Computed values

At the RPBE//rev-vdW-DF2 level, an adsorbed NH2 layer on N-terminated ε-phase TaN(10-11) (surface cell area 1.12 nm²) (remark: not checked against measurements; at best metastable in rev-vdW-DF2; a forced packing, past saturation) shows an E_form per adsorbate (mean, 14.3 nm⁻², reference states NH3(g), H2(g)) of 0.35 eV. According to optB88-vdW//rev-vdW-DF2, an adlayer of atomic Al on Mo(111) (1.2 nm² cell) (remark: not checked against measurements) has an average formation energy per adsorbed species at 0.8 per square nanometre, referred to solid aluminum of -1.38 eV, an average formation energy per adsorbed species at 5.8 per square nanometre, referred to solid aluminum of -1.41 eV, an average formation energy per adsorbed species at 6.7 per square nanometre, referred to solid aluminum of -1.35 eV, an average formation energy per adsorbed species at 8.3 per square nanometre, referred to solid aluminum of -1.24 eV, an average formation energy per adsorbed species at 11.6 per square nanometre, referred to solid aluminum of -1.04 eV and an average formation energy per adsorbed species at 14.1 per square nanometre, referred to solid aluminum of -0.95 eV. According to rev-vdW-DF2, (CH3)3CN adlayer on Si-terminated TaSi2(10-12) (surface cell area 2.04 nm²) (remark: not checked against measurements; lies above a mixture of thinner and denser layers in rev-vdW-DF2) has a coverage-dependent average formation energy per adsorbate, θ = 3.4 nm⁻², relative to CH4, NH3 and H2 in the gas phase of 2.04 eV. At the optB88-vdW//rev-vdW-DF2 level, an acac overlayer on the mixed Al/Sc termination of Al3Sc(111) (1.16 nm² cell, acac: acetylacetonate) (remark: not checked against measurements) shows a coverage-dependent average formation energy per adsorbate, θ = 0.9 nm⁻², relative to CH4, H2O and H2 in the gas phase of 2.66 eV, a coverage-dependent average formation energy per adsorbate, θ = 1.7 nm⁻², relative to CH4, H2O and H2 in the gas phase of 2.61 eV and a coverage-dependent average formation energy per adsorbate, θ = 2.6 nm⁻², relative to CH4, H2O and H2 in the gas phase of 2.69 eV. At the RPBE//rev-vdW-DF2 level, Al(CH3) adsorbed on Al/Ni-terminated NiAl(110) (surface cell area 0.94 nm²) (remark: not checked against measurements; the surface itself rearranges) shows a mean reaction energy per adsorbate for forming the adlayer from Al(s), CH4(g) and H2(g), at 10.7 nm⁻² of 0.82 eV. At the rev-vdW-DF2 level, Cp-covered Ir(211) (surface cell area 1.82 nm²) (remark: not checked against measurements) shows an E_form per adsorbate (mean, 0.5 nm⁻², reference states CH4(g), H2(g)) of 3.14 eV, an E_form per adsorbate (mean, 1.1 nm⁻², reference states CH4(g), H2(g)) of 3.17 eV, an E_form per adsorbate (mean, 1.6 nm⁻², reference states CH4(g), H2(g)) of 3.32 eV, an E_form per adsorbate (mean, 2.2 nm⁻², reference states CH4(g), H2(g)) of 3.41 eV, an E_form per adsorbate (mean, 2.7 nm⁻², reference states CH4(g), H2(g)) of 3.69 eV and an E_form per adsorbate (mean, 3.3 nm⁻², reference states CH4(g), H2(g)) of 4.01 eV. According to RPBE//rev-vdW-DF2, an adlayer of atomic C on Ru(10-15) (1.35 nm² cell) (remark: the surface itself rearranges) has an E_form per adsorbate (mean, 8.9 nm⁻², reference states CH4(g), H2(g)) of 1.68 eV, an E_form per adsorbate (mean, 12.6 nm⁻², reference states CH4(g), H2(g)) of 1.84 eV and an E_form per adsorbate (mean, 13.3 nm⁻², reference states CH4(g), H2(g)) of 1.95 eV. According to r2SCAN+rVV10//rev-vdW-DF2, atomic C adlayer on Ni/Si-terminated NiSi(111) (surface cell area 1.16 nm²) (remark: not checked against measurements; the surface itself rearranges; at best metastable in rev-vdW-DF2; lies above a mixture of thinner and denser layers in rev-vdW-DF2) has an E_form per adsorbate (mean, 12.1 nm⁻², reference states CH4(g), H2(g)) of 2.47 eV. At the optB88-vdW//rev-vdW-DF2 level, CH3C adlayer on Si-terminated CoSi2(111) (surface cell area 1.12 nm²) (remark: not checked against measurements; the surface itself rearranges; lies above a mixture of thinner and denser layers in rev-vdW-DF2) shows an E_form per adsorbate (mean, 2.7 nm⁻², reference states CH4(g), H2(g)) of 2.35 eV and an E_form per adsorbate (mean, 4.5 nm⁻², reference states CH4(g), H2(g)) of 2.32 eV. According to r2SCAN+rVV10//rev-vdW-DF2, NH adsorbed on Al/Co-terminated CoAl(110) (surface cell area 0.91 nm²) (remark: not checked against measurements; the slab's lower magnetic state isn't used) has an E_form per adsorbate (mean, 1.1 nm⁻², reference states NH3(g), H2(g)) of -0.53 eV, an E_form per adsorbate (mean, 4.4 nm⁻², reference states NH3(g), H2(g)) of -0.65 eV, an E_form per adsorbate (mean, 6.6 nm⁻², reference states NH3(g), H2(g)) of -0.62 eV and an E_form per adsorbate (mean, 14.3 nm⁻², reference states NH3(g), H2(g)) of 0.06 eV. According to rev-vdW-DF2, an atomic I adlayer on Si-terminated C49-TiSi2(021) (a < c < b) (surface cell area 1.36 nm²) (remark: not checked against measurements) has an average formation energy per adsorbed species at 6.6 per square nanometre, relative to I2 in the gas phase of -1.43 eV and an average formation energy per adsorbed species at 7.4 per square nanometre, relative to I2 in the gas phase of -1.35 eV. At the rev-vdW-DF2 level, a layer of adsorbed CH on Si-terminated hexagonal MoSi2(10-11) (surface cell area 1.07 nm²) (remark: not checked against measurements) shows an E_form per adsorbate (mean, 0.9 nm⁻², reference states CH4(g), H2(g)) of 0.97 eV, an E_form per adsorbate (mean, 3.7 nm⁻², reference states CH4(g), H2(g)) of 1.02 eV and an E_form per adsorbate (mean, 5.6 nm⁻², reference states CH4(g), H2(g)) of 1.10 eV. According to rev-vdW-DF2, SiCl adlayer on Si-terminated Mo5Si3(110) (surface cell area 1.01 nm²) (remark: not checked against measurements) has a coverage-dependent average formation energy per adsorbate, θ = 8.0 nm⁻², relative to SiH4, HCl and H2 in the gas phase of -1.30 eV and a coverage-dependent average formation energy per adsorbate, θ = 9.0 nm⁻², relative to SiH4, HCl and H2 in the gas phase of -1.16 eV. At the optB88-vdW//rev-vdW-DF2 level, a layer of surface-bound C atoms on (021)-oriented ZrSi2 with silicon termination (unit cell with c < a < b) (surface cell area 0.92 nm²) (remark: not checked against measurements; the surface itself rearranges; lies above a mixture of thinner and denser layers in rev-vdW-DF2) shows an E_form per adsorbate (mean, 6.6 nm⁻², reference states CH4(g), H2(g)) of 1.84 eV. At the r2SCAN+rVV10//rev-vdW-DF2 level, an adlayer of TiCp on Si-terminated TiSi(210) (axes b < c < a) (1.95 nm² cell) (remark: not checked against measurements; the program warned about an electronic state) shows a mean reaction energy per adsorbate for forming the adlayer from Ti(s), CH4(g) and H2(g), at 4.1 nm⁻² of 4.80 eV. According to optB88-vdW//rev-vdW-DF2, the NH2 overlayer on ScSi(010) (mixed Sc/Si termination, c < a < b) (surface cell area 1.16 nm²) (remark: not checked against measurements; the surface itself rearranges) has an E_form per adsorbate (mean, 8.6 nm⁻², reference states NH3(g), H2(g)) of -1.11 eV and an E_form per adsorbate (mean, 10.3 nm⁻², reference states NH3(g), H2(g)) of -0.99 eV.